Computed values

An O atom (bonded to 1 In, 1 Ga and 2 Zn; to 1 Ga and 2 Zn without the defect; 3.12 Å from the defect) at interstitial H (charge -1; as a hydroxyl; nearest metals Ga at 2.4 Å, In at 2.6 Å, In at 2.6 Å, Zn at 3.0 Å and Ga at 3.2 Å) in amorphous phase of InGaZnO4 (270 K/ps quench) was studied in HSE06 on r2SCAN geometries (remark: such values missed their lab check; a learned potential made the glass; it may ionize in a larger cell; metals trap two of the electrons, and in HSE06 such forms are almost never as stable as charge +1; includes a lasting rearrangement of the glass), where its quadrupole coupling C_Q of ¹⁷O equals -3.88 MHz.